Calculated properties

1. Y2Co2Al2O9 (space group Pbam): PBE+U energy of formation -2.79 eV per atom
2. Ag5CuSn2 (space group Pmm2): MACE-MPA-0 (machine-learned potential) energy of formation 0.02 eV per atom